crystal  space group  case  method  remark  result
zinc-blende-type GaN alloyed with Li and Ti at cation fractions of 4.17% and 8.33%, respectively  -  stress-free, one quasi-random Ga42Ti4Li2N48 cell  r²SCAN+rVV10  -  effective number of nearest neighbors of N 3.9; average bond length of N 1.945 Å
germanium (Ge)  -  Pt interstitial, neutral  HSE06 (partly with r²SCAN force constants) + T-matrix and Boltzmann transport  the same calculation in r2SCAN missed its lab check; from a small supercell, whose images affect the defect strongly; rough, as an atom is too loosely held to be harmonic  k_L (300 K, defect conc. 1e17 cm⁻³) 66.1 W/m-K; phonon heat conductivity for 1 × 10¹⁸ defects per cubic centimetre at room temperature 63.2 W/m-K; lattice thermal conductivity (LTC) with 1 × 10^19 defects/cm^3 at room temperature 52.5 W/m-K; k_ph (300 K, defect conc. 1e20 cm⁻³) 29.4 W/m-K; phonon heat conductivity for 1 × 10²¹ defects per cubic centimeter at room temperature 10.3 W/m-K
adsorbate-free Ru(0001)  -  band of the C-H stretch of CH bonded to two C and Ru (the lower in wavenumber of 2 such; 4 modes per cell) at the reacting site after the step RuCp2 → Ru(C5H5)* + C5H5*, 1.0 nm² cell  rev-vdW-DF2  the product may have lower forms  mean length of the bonds involved in the stretch 1.094 Å
vitreous HfAl₂O₅  -  reaction Al-O + HCl → Al-Cl + H-O of one molecule with one Al-O bond, at one 1.8 Å bond picked as typical, with the attacked Al bonded to 5 O, and the leaving O to 2 Al and 1 Hf at angles of 101° and 103° to the bond, in the product  r²SCAN+rVV10  a learned potential made the glass; other bonds change too; the molecule falls apart with no barrier; the attacked bond doesn't fully break  Bader charge on Al at the site of attack 2.50 e; Bader effective charge of the departing O atom -1.46 e; Bader charge of the chlorine from the molecule -0.87 e; net Bader charge on the transferring H 0.63 e
o-Hf₀.₅Zr₀.₅O₂(100) on a-SiO₂  -  Zr atom (bonded to 1 H at 1.88 Å and 8 O at 2.11 to 2.62 Å; bonded to the added H; 4.0 Å into the orthorhombic Hf0.5Zr0.5O2 from the interface) at interstitial H (charge -1; 4.2 Å into the orthorhombic Hf0.5Zr0.5O2 from the interface) in a stack  HSE06  one small model of the interface; the alloy is an ordered stand-in  Zr IAO charge (ground state) 1.50 e
amorphous Si3N4 with 4.3 NH2 and 4.3 NH per nm²  -  band of the rock of CH3 bonded to Si (the 3rd highest in wavenumber of 4 such; one mode per cell) at the reacting site after the step N-H* + SiMe3(NMe2) → N-SiMe3* + HNMe2, 1.2 nm² cell  PBEsol  such values missed their lab check in r2SCAN+rVV10; one small patch, and a learned potential made the glass; the product may have lower forms  harmonic frequency 731 cm-1
Ni substituting for Al at the Σ5 (310)[001] symmetric tilt grain boundary in RhAl with the CsCl structure  -  most stable site, one solute atom per 0.84 nm²  r2SCAN  -  nearest Al neighbour distance from the Ni solute 2.31 Å; nearest Rh neighbour distance from the Ni solute 2.58 Å; Hirshfeld magnetic moment of the nickel solute 0.53 μB; V_Voronoi of the Ni solute 14.1 Å3
low-density amorphous InGaZnO₄ (4.75 g/cm³)  -  O atom (neighbours Ga at 1.85 Å (which has 4 O), Zn at 1.91 Å (3 O), Ga at 1.92 Å (3 O); 3.11 Å from the defect) at an O vacancy with two H 3.0 Å away (charge +1; as H2; the missing O was bonded to 1 Ga and 2 Zn; the metals nearest to the vacant site are Ga at 1.8 Å, Zn at 2.6 Å, Zn at 2.8 Å, In at 3.1 Å and Ga at 3.7 Å)  r2SCAN  not checked against measurements; a learned potential made the glass; the structure isn't a minimum in HSE06; this form is never the stable one in HSE06  one-third of the trace of the ¹⁷O hyperfine tensor -101 MHz; smallest-magnitude principal component of the oxygen-17 hyperfine interaction -87.0 MHz; principal ¹⁷O hyperfine coupling constant of intermediate magnitude -88.0 MHz; ¹⁷O hyperfine tensor eigenvalue of greatest magnitude -128 MHz
single Ag atom adsorbed on clean MgO(100)  -  -  r²SCAN+rVV10  -  nearest-neighbor O distance at the lowest-energy site 2.31 Å; adatom z coordinate at its ground-state site, with the clean surface's topmost atom at z = 0 2.33 Å; Bader charge at the lowest-energy site -0.14 e; absolute Hirshfeld spin moment of the adatom at its most stable site 0.73 μB
Si2H6 adsorbed on Si-terminated tetragonal WSi2(112) precovered with 8.0 Cl per nm²  -  1.24 nm² cell  rev-vdW-DF2  the surface itself rearranges; the layer has a lower arrangement that the search missed; may include a further rebuilding of the surface  longest Si-H bond length in the adsorbate 1.50 Å; length of the Si–Si bond in the adsorbed state 2.35 Å
YAl₃N₄  Cm, #8  Br-for-N substitution, an ordered alloy, on the 2a site with 4 Al neighbours at a mean 2.02 Å, with the pure elements as reservoirs  HSE06  a lower state may be missing; not converged with the cell's size; not checked against measurements  ΔH_f (E_F = E_VBM + E_g/2) -0.02 eV; most stable charge state with the Fermi level at midgap 2 e; E_f(q = +2, E_F = E_VBM) -3.75 eV; E_f(q = 0, E_F = E_VBM) 3.21 eV
alpha-alumina  -  Y-O pair (Y_{Al}–Oᵢ), charge +2, spin 1, about C1 symmetry, nucleus: Al with 6 O at 1.80 to 2.04 Å, 3.19 Å from the atom with the most spin  HSE06  -  aluminum-27 nuclear quadrupole coupling eQV_zz/h -5.60 MHz; EFG asymmetry (V_xx − V_yy)/V_zz 0.76; net spin within the atom's Voronoi cell 0.011 electrons; atomic s spin population ρ_s (PAW sphere) 0.002 electrons; integrated p spin density inside the atomic PAW sphere 0.007 electrons; d-orbital spin population in the atom's PAW sphere 0.006 electrons
2H-WSe2 (P63/mmc) with Br on 2.08% of the Se sites (6.7×10²⁰ cm⁻³)  -  bulk layered crystal, periodic array of neutral dopants, at the undoped r2SCAN+rVV10 lattice, no spin-orbit coupling  r²SCAN on r²SCAN+rVV10 geometries  the same calculation in HSE06 missed its lab check; the sampled k-points may miss some valleys  optical mass of the pristine host at the same free-electron density with compensating jellium 0.571 m_0; unscreened plasma energy ħω_p of the undoped host at the same electron density in jellium 1.27 eV
a-InGaO (In:Ga = 1:5)  -  Ga atom (bonded to 5 O; 3.14 Å from the defect) at interstitial H (charge -1; as a hydroxyl; nearest metals Ga at 2.4 Å, Ga at 2.6 Å, Ga at 2.7 Å, Ga at 2.7 Å and Ga at 2.8 Å)  r2SCAN  not checked against measurements; a learned potential made the glass; metals trap two of the electrons, and in HSE06 such forms are almost never as stable as charge +1; without the cell's charged background, about 0.2 eV higher per unit of positive charge; with the core hole its sign may differ  Ga 1s XPS binding energy shift (initial-state approximation) referenced to the mean of all Ga sites in the defect-free film -0.05 eV; initial-state Ga 1s core-level shift (CLS) from the same atom's binding energy in the pristine structure 0.05 eV
wurtzite GaN  P63mc  Be on Ga's site next to a vacancy of N, charge +1, spin 1/2, about C3v symmetry, nucleus: Ga with 4 N at 1.94 to 1.95 Å, 3.22 Å from the atom with the most spin  HSE06  this charge is never the stable one  ⁶⁹Ga nuclear quadrupole coupling eQV_zz/h -3.81 MHz; EFG asymmetry (V_xx − V_yy)/V_zz 0.00; net spin within the atom's Voronoi cell 0.004 electrons; atomic s spin population ρ_s (PAW sphere) 0.001 electrons; integrated p spin density inside the atomic PAW sphere -0.001 electrons
interstitial-type O defect near the boundary of non-crystalline La₂O₃ on non-crystalline SiO₂  -  3.3 Å into the amorphous La2O3 from interface 1, bonded to 3 La + 1 O at charge 0, bonded to 4 La at charge -2  HISS  one site in one model; shallow levels aren't counted; the defect moves or rebonds away from this site  q(E_F = E_VBM), a-La₂O₃ 0.00 e; stable defect charge for the Fermi level at the bottom of the conduction band of amorphous La₂O₃ -2 e
amorphous In-Ga-Zn-O (In:Ga:Zn = 5:1:6)  -  O atom (of a hydroxyl; neighbours In at 2.17 Å (which has 5 O), Zn at 2.25 Å (5 O), In at 2.37 Å (5 O); H at 0.973 Å; 0.97 Å from the defect) at an O vacancy holding two H (charge +2; as one H on metal and a hydroxyl; the missing O was bonded to 1 In and 2 Zn; nearest metals Zn at 1.9 Å, Zn at 2.0 Å, In at 2.2 Å, Zn at 2.7 Å and Zn at 3.1 Å)  LAK on r²SCAN geometries  such values missed their lab check; a learned potential made the glass; the sign means little, as η is near 1  ¹⁷O quadrupolar coupling constant C_Q -6.46 MHz; electric-field-gradient (EFG) asymmetry η 0.81
wurtzite AlN with Mg on 25% of the cation sites and Zr on 25% of the cation sites, with the dopants filling adjacent basal planes in turn  -  stress-free, Al24Mg12Zr12N48 cell, uniform polarization reversal through the layered hexagonal structure  r²SCAN+rVV10  not checked against measurements  activation barrier for ferroelectric switching 54.8 meV per formula unit; total energy change on polarization reversal with the dopant configuration frozen 0.0 meV per formula unit; P_s = ΔP/2 along the c axis 117.1 μC/cm2
Si-doped antipolar o-Hf₀.₅Zr₀.₅O₂ (Pbca) with Si on 3.12% of cation sites and 3.12% of O sites vacant without charge compensation  -  stress-free, one quasi-random Zr16Hf15SiO62 cell  r2SCAN  not checked against measurements; an electronic state is unsure  theoretical band-gap energy (counting any defect levels) 0.93 eV
single Sn-for-Mo substitution 4.6 Å deep in the Si-terminated (10-11) slab of hexagonal MoSi₂  -  -  rev-vdW-DF2  -  vertical position of Sn above the clean surface's outermost atoms -4.43 Å; Sn offset from the lattice site 0.13 Å; closest tin–silicon contact distance 2.68 Å; closest tin–molybdenum contact distance 3.11 Å; Bader net atomic charge Q(Sn) 0.35 e; maximum displacement of the host atoms 0.35 Å
reaction SiH3CH3* → CH3* + SiH3* on Ni/Si-terminated NiSi(111) precovered with 1.9 dmap per nm²  -  1.54 nm² cell, dmap: 1-dimethylamino-2-propoxide  optB88-vdW//rev-vdW-DF2  the same calculation in rev-vdW-DF2 missed its lab check on clean surfaces' barriers; the layer has a lower arrangement that the search missed; a lower path, on which other bonds change too, may exist  reverse barrier height, E_b,rev, from products at infinite separation on the surface 3.07 eV; transition-state energy referenced to the vapour-phase reactant 1.47 eV
gaseous Ta(O)H2  -  name: dihydridooxotantalum  binary-encounter-Bethe (BEB) theory on G0W0 levels//ωB97X-D3(BJ)  not checked against measurements  total electron-impact ionization cross section Q_ion(10 eV) 0.164 Å²; total electron-impact ionization cross section Q_ion(12 eV) 0.459 Å²; total electron-impact ionization cross section Q_ion(15 eV) 1.67 Å²; total electron-impact ionization cross section Q_ion(20 eV) 3.57 Å²; total electron-impact ionization cross section Q_ion(30 eV) 5.78 Å²; total electron-impact ionization cross section Q_ion(50 eV) 7.34 Å²
a-Al₂O₃ on a-InGaZnO₄  -  O atom (bonded to 1 H at 0.97 Å, 1 Zn at 2.15 Å and 2 In at 2.30 to 2.40 Å; bonded to the added H; 6.9 Å into the amorphous InGaZnO4 from the other interface) at an O vacancy with added 2 H (charge +2; 6.8 Å into the amorphous InGaZnO4 from the interface) in a stack  HSE06  one small model of the interface; includes a wider rearrangement of the stack; atoms move off their sites  O IAO charge (ground state) -0.85 e
initially clean Pd(111) after adsorption of 11.4 Br atoms per nm²  -  removal of one surface atom as PdBr2(g), 0.79 nm² cell  rev-vdW-DF2//r²SCAN+rVV10  not checked against measurements; a rebuilt layer, which a real surface needn't reach; an upper bound; its electronic state is in doubt; r2SCAN+rVV10's magnetism here may be an artefact  energy cost of removal at the easiest site found, with any ligands abstracted from the surface 2.60 eV
vitreous WO₃  -  reaction W-O + HBr → W-Br + H-O of one molecule with one W-O bond, at one 1.7 Å bond picked for a low transition state, with the attacked W bonded to 5 O, and the leaving O to 1 W, with the molecule beside it, before it reacts  r²SCAN+rVV10  a learned potential made the glass; its cells are open ones, with large voids  Bader charge on W at the site of attack 2.98 e; Bader effective charge of the departing O atom -0.80 e; Bader charge of the bromine from the molecule -0.05 e; net Bader charge on the transferring H 0.15 e
In dangling bond (back-bonded to two As and one O) near the HfO₂/In-terminated InAs(001) interface  -  0.2 Å into the InAs from interface 1, the upper cation-terminated (001) face of InAs against HfO2  TASK  one site in one model; the same calculation in HSE06 failed its lab check on Si and SiC  U_eff = E(q+1) + E(q−1) − 2E(q) at q = 0 0.20 eV
amorphous In-Ga-Zn oxide (In:Ga:Zn = 4:1:1)  -  O atom (bonded to 2 In and 1 Ga; 3.99 Å from the defect) at an O vacancy with one H 3.5 Å away (charge -1; as H on metal; the missing O was bonded to 2 In and 1 Ga; the metals nearest to the vacant site are In at 1.7 Å, In at 1.8 Å, In at 2.1 Å, In at 3.0 Å and In at 3.6 Å)  HSE06 on r²SCAN geometries  such values missed their lab check; a learned potential made the glass; it may ionize in a larger cell; metals trap two of the electrons, and in HSE06 such forms are almost never as stable as charge +1  ¹⁷O quadrupolar coupling constant C_Q 4.69 MHz
amorphous Ru45Ta30N25  -  melt-quenched  LDA on PBEsol geometries  a learned potential made the glass  DOS(E_F) 0.63 states/(eV atom)
lone Mn adatom on an octahedrally coordinated (1T) PtSe₂ monolayer  -  -  rev-vdW-DF2  the same calculation in r2SCAN+rVV10 missed its lab check on metal adatoms; the adatom is metastable, as it's lower once it enters or rearranges the surface  energy of adsorption from the free atom (negative for stable adsorption) -2.150 eV
gas-phase formation of AlH(CH₃)Cl and Sn(CH₃)Cl₃ from AlH(CH₃)₂ and SnCl₄ via ligand exchange  -  -  r²SCAN-D4//ωB97X-D3(BJ)  not checked against measurements  activation enthalpy at 298 K relative to the separated reactants on the singlet surface -9.2 kJ/mol
free-standing Hf₀.₅Zr₀.₅O₂ slab (parent phase: monoclinic P21/c, orientation: (001), cation layers: 6)  -  Hf and Zr in alternate planes, 2×1 cell, bare, doped with 1 N for O and 1 F for O per 53 Å² cell, dopants in the second cation layer at the face with the lower vacuum level before doping  LDA on r²SCAN+rVV10 geometries  the same calculation in r2SCAN+rVV10 missed its lab check  ΔE_seg referenced to the centre of the slab (negative favours segregation) 0.019 eV per N
gas-phase protolysis Co(acac)2 + (CH3)3CNH2 → Co((CH3)3CNH)(acac) + Hacac  -  Hacac: acetylacetone (enol), acac: acetylacetonate  collision-limit rate theory on ωB97M-V//ωB97X-D3(BJ)  this method missed its lab check on rates; no saddle was found, and the real rate may be far lower  decadic logarithm of an upper limit on the reaction rate constant in cm³ per molecule per second at 100 °C in the high-pressure limit -29.3; decadic logarithm of an upper limit on the reaction rate constant in cm³ per molecule per second at 200 °C in the high-pressure limit -24.9; decadic logarithm of an upper limit on the reaction rate constant in cm³ per molecule per second at 300 °C in the high-pressure limit -21.9; decadic logarithm of an upper limit on the reaction rate constant in cm³ per molecule per second at 400 °C in the high-pressure limit -19.9